Simulation summary

compound & symmetry & theory & result \\
\hline
bismuth scandate & R3c & r2SCAN meta-GGA & static dielectric constant 35 \\
TiRh2Be & Fm-3m & r2SCAN meta-GGA & resistivity at 300 K 10 μΩ cm \\